When K16BC15 [P2] is calculated with HSE06, the computed widest gap in the density of states around E_F is 2.074 eV, the computed ε(lowest unoccupied) − ε(highest occupied) is 2.074 eV and the maximum site-projected spin moment is 0.165 Bohr magnetons.

We ran PBEsol on a tin-for-bismuth substitution (Sn_{Bi}) (site 2 of 3) in Bi3SbTe6 [P2_1/m] (1 of 12 replaced) and found that its computed widest gap in the density of states around E_F is 0.358 eV and its computed ε(lowest unoccupied) − ε(highest occupied) is 0.000 eV.

When SnY2La2GeO [Cmcm] is calculated with r2SCAN, the volume is 25.7 Å^3/atom.

When a lead-for-lithium substitution (Pb_{Li}) in cation-ordered rock-salt lithium orthoniobate (1 of 12 replaced) is calculated with mBJ, the net magnetic moment of the simulation cell (spin only) is 1 Bohr magnetons and the maximum site-projected spin moment is 0.552 Bohr magnetons.